Within r2SCAN+rVV10, a surface O atom (bonded to 3 Ir, and to Mg of the adsorbate; 0.1 Å above the adsorbate-free surface's top heavy atom) beside intact adsorbed MgCp2 on p(2×2)-O/Ir(111) (0.25 ML, fcc hollow) (coverage 0.98 per nm²) (remark: partly dissociated, with a bond stretched by over 18%) is found to have a shortest O-Ir bond distance of 2.08 Å, a maximum bond distance r_max(O–Ir) of 2.14 Å and a substrate–adsorbate bond distance d(O–Mg) of 1.99 Å. the gas-phase reaction MoCl5 + Si(CH3)(OSiH3)3 → Mo(CH3)Cl4 + SiCl(OSiH3)3 (second reactant: a molecular model of a methyl; surface modeled: a low-k organosilicate) was studied in PW6B95-D3(BJ)//ωB97X-D3(BJ) (remark: not checked against measurements), where its enthalpy of the doublet transition state relative to the separated reactants at 298 K equals 133.2 kJ/mol. the polar dissociation of an isolated SnClI2 molecule by electron impact to isomerized SnI2⁺ and Cl⁻ was studied in PBE0-D3(BJ)//ωB97X-D3(BJ) (remark: not checked against measurements), where its 0 K thermochemical limit for the reaction equals 7.28 eV. the reaction Rh(chd)* → Rh(cyclo[CH2CHCHCHCHCH])* + H* on Rh(111) (chd: 1,3-cyclohexadiene) was studied in harmonic transition-state theory on r2SCAN+rVV10//rev-vdW-DF2 (remark: the same calculation in rev-vdW-DF2 missed its lab check on barriers; the slab's lower magnetic state isn't used), where its log10(k_f/s⁻¹) at 200 °C equals 7.5, its log10(k_f/s⁻¹) at 300 °C equals 8.3, its log10(k_f/s⁻¹) at 400 °C equals 8.8 and its log₁₀(k_−1/s⁻¹), reverse step, per site with θ = 1 for each reacting adsorbate, T = 300 °C equals 2.3.